DFT results

Q: What does PBEsol give for Al2PrSi2(10-11) surface [P-3m1] (film thickness 6.4 Å)?
A: The mean nearest-neighbour (NN) spacing is 2.539 Å, the distance between the top and bottom atomic planes of the slab is 4.041 Å and the shortest nearest-neighbor distance is 2.414 Å.

Task: estimate the r2SCAN+rVV10 result for Ti2NbSe6 [C2/m].
Answer: atomic volume 22.6 Å³ per atom

Q: What does HSE06 give for V_O^{×} (3-fold site) in ReSc6O12 [R-3] (cell size N_atoms = 38)?
A: The calculated width of the largest electronic gap close to E_F is 1.829 eV, the calculated E_LUMO − E_HOMO is 1.793 eV, the cell spin magnetic moment is 4 μB and the maximum site-projected spin moment is 1.098 μB.

Task: estimate the HSE06 result for Cs_i^{×} in HgRbCsF6 [P3m1] (cell size N_atoms = 27).
Answer: near-Fermi-level density of states (DOS, window half-width ≈ 0.4 eV) 0.528 states/eV per atom

Q: What does r2SCAN+SOC give for ZnLiNaTe2 [P3m1] (remark: doubtful: it includes the strain energy of another functional's geometry)?
A: The enthalpy of formation is -0.91 eV per atom.

Task: estimate the PBEsol+SOC result for a substitutional vanadium impurity at the zirconium site (next to 6 S) in Zr3S4Se2 [P-3m1] (16.7% V-doped).
Answer: cell spin magnetic moment 1.016 μB, maximum site-projected spin moment 1.328 μB and maximum absolute local orbital moment 0.031 μB

Q: What does r2SCAN give for SnGaAu3(010) surface [P21/m] (film thickness 6.3 Å)?
A: The surface formation energy is 0.73 J/m².

Task: estimate the r2SCAN+SOC result for Cl_S (site 5 of 6) in Zn7S6Te [P1] (1 out of 12).
Answer: substitutional energy 1.92 eV

Q: What does r2SCAN+rVV10 give for ZrSnO3 [R-3] (remark: doubtful)?
A: The average electron effective mass is 0.96 m_0.

Task: estimate the HSE06 result for Mg_Zn (site 1 of 2) in zinc orthosilicate [R-3] (1 out of 12).
Answer: calculated width of the largest electronic gap close to E_F 4.870 eV and calculated E_LUMO − E_HOMO 4.870 eV
Experiment gives undoped Zn2SiO4 (willemite, R-3) a band gap of 5.4 eV.

Task: estimate the r2SCAN result for As substituting for N (site 4 of 5) in Nb4V2CN5 [P3m1] (1 in 20).
Answer: near-Fermi-level density of states (DOS, window half-width ≈ 0.4 eV) 0.368 states/eV per atom

Task: estimate the HSE06 result for RbCsBr2F12 [R-3m].
Answer: enthalpy of formation -1.46 eV per atom

Q: What does OFR2 give for Ga_In (7-fold site) in In4Pt3 [R-3m] (1 out of 16) (remark: doubtful: it includes the strain energy of another functional's geometry)?
A: The substitutional energy is -0.15 eV.

Task: estimate the MS0 result for SiGeC4N8 [P-43m] (remark: doubtful).
Answer: reciprocal of the direction-averaged inverse hole effective mass 1.062 m_0

Q: What does r2SCAN0 give for Cs2Ca2PSb [P4mm]?
A: The calculated energy gap is 3.19 eV.

Task: estimate the r2SCAN result for the (110) surface of Ba2Nb2O7 [C2/m] (18.6 Å film).
Answer: E_vac − E_CBM 1.73 eV

Q: What does r2SCAN give for AlSb [P42/mnm]?
A: The reciprocal of the direction-averaged inverse hole effective mass is 0.330 m_0.
Experiment gives AlSb (F-43m) a hole mass of 0.4 m_e (mean value).

Task: estimate the MACE-MPA-0 (machine-learned potential) result for BaSr2CaSb2O [I4mm] (remark: without LO-TO splitting).
Answer: ω_max(Γ) 255 cm⁻¹

Q: What does PBEsol give for Cd_Ga (site 1 of 4) in Ga6P5Sb [Cm] (1 out of 18)?
A: The substitutional energy is 1.02 eV.

Q: What does PBEsol give for ScGeO(100) surface [P4/nmm] (film thickness 7.4 Å)?
A: The near-Fermi-level density of states (DOS, window half-width ≈ 0.2 eV) is 0.451 states/eV per atom.

Task: estimate the r2SCAN+rVV10 result for Te_i^{×} in Pd2Te3Se [P21] (cell size N_atoms = 24).
Answer: maximum atomic displacement in the host lattice 2.917 Å

Task: estimate the HSE06 result for the (110) surface of Hf4NbC2N3 [I4mm] (6.8 Å film).
Answer: calculated energy gap 0.00 eV

Q: What does r2SCAN give for V_Cd^{×} (site 2 of 2) in ZnCd2Mg3Se6 [P3m1] (cell size N_atoms = 48) (remark: doubtful: the moment doesn't fit the electron count, so bands are partly filled on this k-mesh)?
A: The cell spin magnetic moment is 0.982 μB and the maximum site-projected spin moment is 0.240 μB.

Task: estimate the PET-OMat-S (machine-learned potential) result for Cu12W2Zn [C2/m].
Answer: transverse sound velocity v_t of the polycrystalline aggregate 2.127 km/s and θ_D from elastic constants 304.8 K

Q: What does r2SCAN+SOC give for Pd3RhSc4(110) surface [P4/mmm] (film thickness 4.5 Å) (remark: doubtful: it includes the strain energy of another functional's geometry)?
A: The surface formation energy is 1.32 J/m².

Task: estimate the LDA result for LaAuAlGa5 [P4mm].
Answer: calculated energy gap 0.00 eV

Task: estimate the PBEsol result for Au4Ni [I4/m].
Answer: frequency of the lowest Γ-point optical mode (negative values denote imaginary frequencies) 70.27 cm⁻¹

Task: estimate the r2SCAN+D3(BJ) result for In2Ga2SeTe3 [P3m1].
Answer: length of lattice vector a 4.115 Å and lattice parameter c 17.31 Å

Task: estimate the HISS result for GaRhY [Pnma].
Answer: calculated energy gap 0.00 eV

Task: estimate the SevenNet-l3i5 (machine-learned potential) result for Mo3Nb2Ta [Cmm2].
Answer: frequency of the lowest Γ-point optical mode (negative values denote imaginary frequencies) 39.03 cm⁻¹

Q: What does r2SCAN+SOC give for Mo_Hf (4-fold site) in Ti6Hf2C5 [Cm] (1 out of 4) (remark: doubtful: it includes the strain energy of another functional's geometry)?
A: The substitutional energy is 0.72 eV.

Q: What does r2SCAN+D3(BJ) give for V_P^{×} (site 5 of 5) in Al4In2P5As [P3m1] (48-atom host supercell, chemical potentials taken from the elemental phases) (remark: doubtful)?
A: The defect formation energy is 2.87 eV.